First-principles data

Formula  Symmetry  Theory  Remark  Result
cubic C(111) deposited on hexagonal ZnS(0001)A [4H polytype]  -  r2SCAN+rVV10 with HSE06 band edges  -  valence offset (film less substrate) -0.632 eV; conduction offset (film less substrate) 1.23 eV
In(101)–PdSe2 monolayer interface  -  r2SCAN+rVV10 with HSE06 band edges  this method failed a lab check: a barrier's change between two contacts, against spectra  electron barrier 0.554 eV; hole barrier 1.69 eV
RbDyO2(10-11) covered by MgGeP2(110)  -  r2SCAN+rVV10  -  work of separation 1.15 J/m²; shortest distance across 1.73 Å; interface dipole 4.58 eV
Nb4B3C2  Cmcm, orthorhombic  r2SCAN meta-GGA  -  work of adhesion to Ru(0001) by r2SCAN 2.52 J/m²; energy of the interface with Ru(0001) by r2SCAN 1.86 J/m²; wetting ratio with Ru(0001) by r2SCAN 0.448